First-principles data

low-cristobalite SiO₂ (101) facet terminated by single silanols at 4.9/nm², C atom (in C4H9O2Sb; bonded to H, O and C) of the adsorbed product of the step O-Sb(OEt)2* + H → O-Sb(OEt)(OCHMe)* + H2 (earlier: Sb(OEt)3 binds at O-H and loses OEt as EtOH), surface coverage 0.61 nm⁻² / r²SCAN ΔSCF on r²SCAN+rVV10 geometries (remark: not checked against measurements; the product may have lower forms; about the mean of a spin-split line) / initial-state part of the C 1s shift (relative to C bonded to 2 H, O and C in gaseous Sb(OEt)3) 0.00 eV
4H-SiC, complex formed by a S dopant on a C site and the H interstitial, C_k site, net magnetic moment 0 μB when the charge is +3 and 1 μB when it is +2 / HISS (remark: a lower electronic state was found; it has rearranged away from the named sites; one charge is never the lowest (negative U); the pair isn't bound at some charges; from an extrapolated curve; such values missed their lab check) / relaxation energy (charge +2, from the geometry of charge +3) 1.40 eV
TaN (P-6m2), free-standing 1.56 nm diameter [2-1-10] nanowire, 52 atoms per repeat, as Ta26N26 / RPBE on rescaled r²SCAN geometries (remark: this method missed its lab check on elements' work functions) / work function 4.37 eV
Si on Ga's site with added H near the interface of Al2O3 on GaN(0001), distance from interface 1 3.5 Å, within GaN, (0001) Ga-face in contact with Al₂O₃ / hybrid DFT (HSE06) (remark: one site in one model; the passivant doesn't stay bonded at the defect; its depth differs with its charge; not checked against measurements) / binding energy (positive if bound) relative to interstitial H 5.1 Å into the GaN (Fermi level at the VBM of GaN) 0.19 eV / binding energy (positive if bound) relative to interstitial H 5.1 Å into the GaN (Fermi level at mid-gap of GaN) 0.19 eV
hydroxylated α-Al2O3(0001), with 15.3 bridging OH per nm², band of the scissor of CH2 bonded to two C (mixed with the antisymmetric deformation of CH3 bonded to C; one mode per cell) at the reacting site after the step O-H* + Si(nPr)Cl3 → O-Si(nPr)Cl2* + HCl, 1.4 nm² cell / r²SCAN+rVV10 (remark: the product may have lower forms) / share of the named motion in the band 50 %
initially bare Rh(100), after adsorbing 3.5 Cl per nm², reaction Cl(g) → Cl(surface), 1.15 nm² cell / r²SCAN+rVV10 (remark: this method missed its lab check; its electronic state is in doubt) / mean reaction energy (from zero up to this coverage) -4.03 eV
tungsten replacing aluminum at a Σ5 (210)[001] symmetrical tilt boundary in CsCl-structured RuAl, boundary loaded with 2.51 solute atoms per nm² / r²SCAN + Landauer transport (remark: this method missed its lab check on pure metals' clean boundaries; the solute hardly binds there; the solute's site lies off the boundary plane; may not be converged) / specific resistance added to the clean boundary's 0.53 fΩ m² / specific resistance 2.33 fΩ m² / mean electron reflection probability 75.7 % / Landauer conductance per area 0.3245 ×10¹⁵ S/m²
orthorhombic MgZnO₂ (Pmc2₁), Pd dopant on a Mg site, atomically ordered alloy / DD-RSH-CAM / zero phonon line (electron capture at charge +1) 3.11 eV / relaxation energy (electron capture at charge +1) 1.00 eV / mean phonon energy (electron capture at charge +1) 72 meV / lower bound on the Huang Rhys factor (electron capture at charge +1) 13.8 / classical barrier to nonradiative capture (electron capture at charge +1) 1.12 eV / emission peak if radiative (electron capture at charge +1) 2.11 eV
cubic Mg₃CdTe₄ (P4̄3m), Cu interstitial, atomically ordered alloy / hybrid DFT (HSE06) (remark: a lower state may be missing; a further charge may be stable; this method missed its lab check) / highest stable charge 1 e / lowest stable charge -1 e
a-InGaZnO (In:Ga:Zn = 1:3:2), Ga atom (bonded to 4 O; 3.13 Å from the defect) at interstitial H (charge +1; as a hydroxyl; nearest metals Ga at 2.3 Å, Ga at 2.4 Å, Zn at 2.5 Å, Zn at 2.9 Å and Ga at 3.1 Å) / HSE06 on r²SCAN geometries (remark: such values missed their lab check; a learned potential made the glass; includes a lasting rearrangement of the glass) / quadrupole coupling C_Q of ⁷¹Ga -19.5 MHz
Mo (Im-3m), Cl-O pair (Cl on Mo's site and interstitial O), 108-site supercell, 2.71 Å apart, sharing no host neighbours, O beside 5 Mo / DFT (r2SCAN) / shortest O-Mo distance 1.94 Å
wurtzite ZnO (P6₃mc), complex formed by an Ag dopant on a Zn site and a Sn dopant on a Zn site, charge +1, atom: O with 2 Zn at 1.94 Å, 1 Sn at 2.11 Å and 1 Ag at 2.28 Å, 2.1 Å from the defect / PBEsol ΔSCF on r²SCAN geometries (remark: such values missed their lab check) / core-level O 1s binding-energy shift (relative to the perfect crystal) 0.18 eV
zinc cluster (n = 2) on a bare TiC(100) substrate, most stable isomer lying flat on the surface / r²SCAN+rVV10 / shortest Zn-Zn distance within the cluster 2.34 Å / shortest distance to a surface C atom 1.97 Å / net Bader charge on the cluster 0.57 e / net Hirshfeld spin moment on the cluster 0.0 μB / adhesion energy against the free cluster frozen in this shape (positive if bound) 2.13 eV
free-standing (1̄11) slab of monoclinic (P21/c) HfO₂ with 6 cation layers, 2 H₂O on each face, 2 Al_Hf + 1 V_O per 44 Å² cell, dopants in the subsurface cation layer / r²SCAN on r²SCAN+rVV10 geometries (remark: not checked against measurements) / solution energy (taking up corundum and giving off monoclinic HfO2) 1.149 eV per Al
HfO₂(1̄11) (monoclinic, hydroxylated, terminal OH 2.3/nm², bridging OH 2.3/nm²), band of the Hf-O stretch of O bonded to three Hf and Si (one mode per cell) at the reacting site after the step O-H* + SiCl4 → O-SiCl3* + HCl, 1.3 nm² per periodic cell / r²SCAN+rVV10 (remark: not checked against measurements; the product may have lower forms; less sure, as it couples to atoms that were held) / infrared intensity (per cell, field normal to the surface) 2.0 km/mol
Co(tmeda)Cl adsorbed on Co/Si-terminated CoSi2(110), tmeda: tetramethylethylenediamine / rev-vdW-DF2 (remark: some starts fell apart, so it may be short-lived) / Co-Cl bond length within the adsorbate 2.31 Å
reaction Zr(Cp)* → Zr* + (Cp)* on Al-terminated D023-ZrAl3(110) / rev-vdW-DF2 / Zr-C distance in the transition state (breaking bond) 3.96 Å / magnitude of the transition state's imaginary frequency (rigid slab) 56 cm-1 / net Bader charge on the adsorbate in the transition state -0.14 e / zero-point correction to the forward barrier -0.06 eV
missing Al atom near the interface of an Al₂O₃ film on Al₀.₂₅Ga₀.₇₅N(0001), interface 1: Ga-polar Al₀.₂₅Ga₀.₇₅N(0001) against Al₂O₃, site 0.8 Å into Al₀.₂₅Ga₀.₇₅N with 3 N and 1 O neighbours / HISS (remark: one site in one model; a metastable level in HSE06; includes a wider rearrangement of the stack; not converged with the cell's size; the same calculation in HSE06 missed its lab check) / transition level above valence band of Al0.25Ga0.75N (+2/-1) 2.13 eV
one Re atom on free-standing monolayer InSe with one Se vacancy in the upper face, where it lands from above / r²SCAN+rVV10 / Bader charge of Re 0.19 e / Hirshfeld moment of Re 1.95 μB / net spin moment 3 μB / shortest Re-Se distance 2.37 Å / shortest Re-In distance 2.63 Å
bare rutile TiO2(110), ordered monolayer of the carboxylic acid C8H8O2 (R-COOH → RCOO* + H*, R = benzyl, H* on a surface anion), 5.23 molecules per nm², 2 per cell / BEEF-vdW on rev-vdW-DF2 geometries (remark: this kind of calculation missed its lab check; sensitive to the slab's thickness; such changes were mostly too negative; not every molecule is bonded to the surface; protons moved, so the layer isn't quite the equation's product) / change in work function on coating (the step in the vacuum level, with no band bending) -1.78 eV
initially bare MgO(100), after replacing 5.7 O per nm² by 2 Br each, reaction O(surface) + 2 HBr(g) → 2 Br(surface) + H2O(g), 1.41 nm² cell / r²SCAN+rVV10 (remark: not checked against measurements; a rebuilt layer, which a real surface needn't reach) / mean reaction energy (from 2.8 per nm² up to this coverage) -0.77 eV
a 2-atom Nb cluster on bare GaAs(110) / r²SCAN+rVV10 (remark: this method missed its lab check; reactions weren't searched for, so a lower one may exist) / energy of a form that breaks surface bonds, relative to the lowest intact form -0.36 eV
bare (010) face of beta-Ga₂O₃, surface Ga atom (bonded to 3 O, and to S of the adsorbate; level with the adsorbate-free surface's top heavy atom; one of 2 alike) beside reacted H2S (split into SH (on Ga) and H (on O)), surface coverage 0.73 nm⁻² / PBEsol ΔSCF on r²SCAN+rVV10 geometries (remark: its lab check passed, but had no case like this; the surface is metastable, as it has a lower form; its calibration, in a metal, may not carry over; other products may be lower) / core-level Ga 2p3/2 binding energy (from the vacuum level of the adsorbate-free surface, calibrated to one measured line) 1122.89 eV
AlI₃* dissociation to AlI₂* and I* on the Al/Co-terminated CoAl(110) surface at a preadsorbed PF₃ coverage of 3.3 nm⁻², slab cell with a surface area of 0.91 nm² / harmonic transition-state theory on optB88-vdW//rev-vdW-DF2 (remark: the same calculation in rev-vdW-DF2 missed its lab check on clean surfaces' barriers; the layer rearranges into a higher form than its reference, and a lower one may exist; may be too fast, as any rise to the separated fragments isn't counted) / log10 of the reaction probability per collision from the gas (300 °C, if the layer doesn't block it) 0.0
transition state of the gas-phase protolysis Si(CH3)3(N(CH3)2) + CH3C(O)OH → Si(CH3)3(OC(CH3)(O)) + HN(CH3)2, on the S = 0 spin surface / ωB97X-D3(BJ) / magnitude of the imaginary frequency 91 cm-1 / total Hirshfeld charge on the first reactant's atoms 0.15 e
reaction Zr(CH3)2Cp2* → Zr(CH3)2(Cp)* + (Cp)* on Si-terminated ZrSi2(021) (axes c < a < b) / harmonic transition-state theory on r²SCAN+rVV10//rev-vdW-DF2 (remark: the same calculation in rev-vdW-DF2 missed its lab check on barriers; the path may rise further; only an estimate, as no saddle converged) / log10 of the forward rate constant in s⁻¹ (200 °C) -10.3 / log10 of the forward rate constant in s⁻¹ (300 °C) -6.4 / log10 of the forward rate constant in s⁻¹ (400 °C) -3.6 / log10 of the backward rate constant in s⁻¹ (300 °C, per site at unit coverages) -10.2 / log10 of the reaction probability per collision from the gas (300 °C) -13.1
one P atom on a free-standing trigonal prismatic (1H) WS₂ monolayer with one top-plane S atom removed / rev-vdW-DF2 on r²SCAN+rVV10 geometries (remark: r2SCAN+rVV10 missed the one such barrier measured; bonds of the sheet break open; new bonds form within the sheet; a lower path may be missing; the atom probably desorbs more easily than it passes; partly strain, at r2SCAN+rVV10's lattice constant) / barrier to pass through the sheet from where it lands (from above) 6.56 eV / barrier to pass through the sheet from where it lands (from below) 2.77 eV
bare Ge(100) p(2×2) surface with tilted dimers, C atom (bonded to H and 2 C; one of 4 alike) of intact adsorbed benzene, surface coverage 0.78 nm⁻² / PBEsol ΔSCF on r²SCAN+rVV10 geometries (remark: not checked against measurements) / core-level C 1s binding-energy shift (relative to C bonded to H and 2 C in gaseous C6H6) -1.57 eV
a-SiOₓ (x = 1.75, Si₄₀O₇₀ model), reaction Si-O + H2 → Si-H + H-O of one molecule with one Si-O bond, for one 1.63 Å bond taken because it yields a low product, in the glass alone before the molecule comes, the attacked Si being bonded to 4 O and the leaving O to 2 Si at an angle of 139° to that bond / r²SCAN+rVV10 (remark: the glass is a bond-switching model) / Bader charge of the attacked Si 3.26 e / Bader charge of the leaving O -1.63 e
GaN(0001) with 3 Cl per 4 outermost Ga atoms, ligand transfer Cl* + Zn(C2H5)2 → C2H5* + ZnCl(C2H5), which hands C2H5 to a top Ga atom (originally bonded to 3 N and 2 Cl), 1.05 nm² slab cell / r²SCAN+rVV10 (remark: not checked against measurements; other bonds change too; the polar slab has an unscreened field) / reaction energy (from the separated reactants to the separated products) -0.38 eV / desorption energy of the gaseous product 0.38 eV
HfZrO4 (Pc), C on O's site next to Y on Zr's site, polar orthorhombic phase, Hf and Zr in alternate (001) planes, charge 0, spin 1/2, on the O site with 2 Hf and 1 Zr at a mean 2.11 Å, about C1 symmetry, nucleus: Zr with 7 O at 2.00 to 2.27 Å and 1 C at 2.73 Å, 2.73 Å from the atom with the most spin / hybrid DFT (HSE06) (remark: this charge is never the stable one) / quadrupole coupling eQVzz/h of ⁹¹Zr 29.0 MHz / field-gradient asymmetry η 0.58 / net spin on the atom (in its Voronoi cell) 0.013 electrons / net d spin on the atom (in its PAW sphere) 0.008 electrons
A-type La₂O₃, complex formed by an Al dopant on a La site and a Sr dopant on a La site, charge 0, spin 1/2, about C1 symmetry, nucleus: La with 7 O at 2.35 to 2.76 Å, 2.75 Å from the atom with the most spin / r²SCAN on HSE06 geometries (remark: a lower, rearranged state exists; the isotropic part lacks core polarization) / isotropic ¹³⁹La hyperfine coupling a -20.9 MHz / axial ¹³⁹La hyperfine coupling b (A∥ = a + 2b) 0.57 MHz